compound; space group; system; method; result
NbCo2Pb; Fm-3m, No. 225; constrained to the NbCo2Sn lattice; PBEsol+DMFT; "maximum long-time d-shell magnetic moment in the paramagnetic phase 0.536 μB; largest equal-time local magnetic moment of any d shell 1.699 μB; effective mass enhancement 1.819"
Zr4Pd5In; P4/mmm; -1% uniaxial strain along [110]; r2SCAN; average Poisson strain 0.379 %
Cs2NaSbClF5; I4mm, No. 107; -; DD-r²SCANH; calculated min. direct gap 7.073 eV
Ga2Al2NAs3; P-4m2, No. 115; +1.5% (001) biaxial strain; HSE06; "calculated min. direct gap 1.299 eV; optical transition energy (median) 5.207 eV"
NbReS3Se; P3m1, No. 156; -; r2SCAN; "electronic density of states near the Fermi level (within about 0.2 eV) 0.631 states/eV per atom; near-E_F spin polarization 39.00 %; maximum spin magnetic moment on a single atom 0.638 μB"
Ca2ScBiO6; Fm-3m, No. 225; -; LAK; electron band mass 0.53 m_e
ordered Sn0.5Ge0.125Si0.375; Cm, No. 8; -; LDA; electronic density of states near the Fermi level (within about 0.2 eV) 0.064 states/eV per atom
YSc3InN5; Imm2, No. 44; -; GW (G0W0 from HSE06); "optical absorption threshold at 10 per micron 2.806 eV; reflectance (589 nm) 25.82 %; refractive index at 589 nm 3.066; absorption index k at 589 nm 0.014; refractive index at 193 nm 2.604; absorption index k at 193 nm 1.510"
Ge2SnSe2Te2; C2/m; -; HSE12s; calculated E_gap 0.00 eV
TiSn3SSe7; Pm, No. 6; -2.4% (001) biaxial strain; r²SCAN+rVV10; average volume per atom 24.4 Å³/atom
Cd5S3Se2; Cm; -; r2SCAN; formation energy -0.77 eV atom⁻¹
YNiCuZn; R3m, No. 160; ε_[11-20] = -1%, uniaxial; CHGNet 0.3.0 (machine-learned potential); "total energy per atom referenced to zero strain 0.311 meV/atom; stress along the uniaxial loading direction (positive for tension) -0.567 GPa"
Sc2IrCo; I4_1/amd, No. 141; -; r2SCAN; total magnetic moment per atom 0.08 μB per atom
BaPb2Te3; P-3m1, No. 164; -; r2SCAN; electron band mass 0.27 m_e
FeNi5; P4/mmm, No. 123; +1% (001) biaxial strain; EV93; total magnetic moment per atom 0.97 μB per atom
Ca2CoNi3; C2/m; +3.6% uniaxial strain along [010]; SevenNet-0 (machine-learned potential); "total energy per atom referenced to zero strain 5.154 meV/atom; stress along the uniaxial loading direction (positive for tension) 2.920 GPa"